compound  system  functional  remark  result
MgCp2 adsorbed on fluorinated monoclinic HfO2(-111), with 18.3 F per nm²  coverage 0.76 per nm², intact  r²SCAN+rVV10  not checked against measurements; partly dissociated, with a bond stretched by over 18%; the surface is metastable, as it has a lower form; a bond of the surface opens  E$_{ad}$ (negative values indicate attraction to the surface) -1.05 eV
SiCl4 adsorbed on hydroxylated β-Ga2O3(010), with 5.8 terminal OH and 5.8 bridging OH per nm²  coverage 0.73 per nm², reacted: split into SiCl3 (on O) and Cl (on Ga), 1 Si-Cl bond opened  ωB97M-V//r²SCAN+rVV10  not checked against measurements; other products may be lower  E$_{ads}$ for reactive adsorption from the gas phase (negative if exothermic) -2.02 eV
gas-phase dissociative ionization e⁻ + GeMeCl2 → GeCl2 + CH3⁺ + 2 e⁻  -  B2GP-PLYP-D3(BJ)//ωB97X-D3(BJ)  not checked against measurements  0 K thermochemical threshold energy 11.01 eV
amorphous In-Zn oxide (In:Zn = 5:1)  O atom (bonded to 4 In; 2.99 Å from the defect) at interstitial H (charge +1; as a hydroxyl; nearest metals In at 2.5 Å, In at 2.6 Å, In at 2.7 Å, In at 2.9 Å and In at 3.0 Å)  r2SCAN meta-GGA  not checked against measurements; a learned potential made the glass; without the cell's charged background, about 0.2 eV higher per unit of positive charge; with the core hole its sign may differ  initial-state chemical shift of the O 1s binding energy from its mean in the defect-free film 0.46 eV; initial-state contribution to the O 1s binding energy shift, referenced to the same atom with no defect present 0.02 eV